Simulation summary

LDA gives Al₃AgCo₂ [P3m1] a magnetization M of 0.50 μ_B/atom.

PBEsol predicts that Ni3O8 [R-3] has a magnetization M of 0.32 μ_B/atom.

PBEsol gives AuNiCr₂ [P4/mmm] (uniaxial strain ∥ [110]: +2.4%, transverse dimensions constant) a magnetization M of 0.00 μ_B/atom.

r2SCAN+D3(BJ) predicts that SnVW₂S₈ [Imm2] (-1.5% (010) biaxial strain) has a magnetization M of 0.11 μ_B/atom.

PBEsol gives Cu₂Pt₂IrCo [C2/m] a magnetization M of 0.42 μ_B/atom.

AM05 predicts that Fe5IrSi2 [P-4m2] has a magnetization M of 1.18 μ_B/atom.

LDA+U gives Ba2IrNiO6 [Fm-3m] a magnetization M of 0.41 μ_B/atom.

LDA predicts that C₈H₂₈F₆N₂O₄V₂ [P1̄] (at 2 GPa) has a magnetization M of 0.04 μ_B/atom.

TASK gives NiMg₄O₅ [C2/m] (parallel spins) a magnetization M of 0.20 μ_B/atom.

HSE12 predicts that Ni₃CoCa₂ [C2/m] ([010] axis strained uniaxially by +1.2%) has a magnetization M of 0.15 μ_B/atom.

PBEsol predicts that NiCu₅Cr₂ [I4/mmm] has a magnetization M of 1.06 μ_B/atom.

HSE06 gives wolframite-type WNiO₄ ([010] axis strained uniaxially by +1.5%) a magnetization M of 0.33 μ_B/atom.

BEEF-vdW gives Nb2Co4Si3 [P-3m1] (on the lattice of Nb2Co4Al3) a magnetization M of 0.44 μ_B/atom.

BEEF-vdW gives CoGaF₆ [R3̄] a magnetization M of 0.50 μ_B/atom.

r2SCAN gives Ni₅Ir [Cmmm] a magnetization M of 0.76 μ_B/atom.

r2SCAN gives ZnFe₂RuC [P4/mmm] (at 15 GPa) a magnetization M of 0.84 μ_B/atom.